First-principles data

| formula | system | functional | remark | Zn 2p3/2 binding energy (referenced to the vacuum level of the adsorbate-free surface, calibrated to one measured line) [eV] |
|---|---|---|---|---|
| bare w-ZnO(10-10) | surface Zn atom (bonded to 3 O, and to N of the adsorbate; 0.1 Å below the adsorbate-free surface's top heavy atom) beside the adsorbed product of the step SiH(NMe2)3 → SiH(NMe2)2* + NMe2*, at a coverage of 0.75/nm² | HSE06 ΔSCF on r2SCAN+rVV10 geometries | its lab check passed, but had no case like this; its calibration, in a metal, may not carry over; the product may have lower forms | 1027.30 |